a free-standing (001) film of 12 cation layers cut from monoclinic (P21/c) HfO2, bare / r2SCAN+rVV10 (remark: not checked against measurements) / surface energy (mean of both faces): 2.04 J/m2 / relative energy ΔE referenced to monoclinic P21/c bulk: 279.6 meV per cation / abs. face-to-face vacuum-level offset: 0.00 eV
freestanding (110)-oriented monoclinic Hf₀.₅Zr₀.₅O₂ (P21/c) thin film with a thickness of 8 cation layers, alternating Hf and Zr planes, 3 H₂O adsorbed per 38 Å² cell on each surface / PBEsol on r2SCAN+rVV10 geometries (remark: the same calculation in r2SCAN+rVV10 missed its lab check) / surface energy (mean of both faces, relative to the crystal and free H2O at 0 K): -0.36 J/m2 / average adsorption energy E_ads per H₂O molecule, referenced to the clean slab (negative if favourable): -1.440 eV
freestanding (011)-oriented monoclinic ZrO₂ (P21/c) thin film with a thickness of 8 cation layers, exchange of one O for 2 F on both faces, 2 per face per 38 Å² cell / one-shot HSE06 on r2SCAN+rVV10 orbitals and geometries (remark: not checked against measurements) / surface energy (mean of both faces, relative to the crystal and free HF and H2O at 0 K): -0.54 J/m2 / E_rel w.r.t. bulk monoclinic P21/c, HF(g) and H₂O(g) at 0 K: -159.6 meV per cation / reaction energy ΔE_r of the pristine film with HF, releasing H₂O, per O replaced by 2 F (negative if favourable): -2.398 eV / change in ionization potential relative to the bare film (from the bulk VBM, averaged over both surfaces): 3.28 eV